r2SCAN meta-GGA run on Al4NP2As [Pm, No. 6] finished: bulk modulus B = 100 GPa
r2SCAN meta-GGA run on SrCa2Sn4 [Immm] finished: bulk modulus B = 38 GPa
DFT (PBEsol) run on BaSiTe3 [C2/m, No. 12] finished: me* = 0.80 mₑ
r2SCAN meta-GGA run on Bi2VAlO6 [P4/mmm, No. 123] finished: mean atomic volume = 11.2 Å³/atom